{"formula": "Cu2ZnGeSe2S2", "sg": "Pmn21", "xc": "harmonic phonons in HSE06 (as a correction to r2SCAN's)", "HSE06-calculated single-axis √⟨u²⟩ of Ge at T = 298 K [Å]": 0.087, "average vibrational frequency of Ge (HSE06) [cm-1]": 209}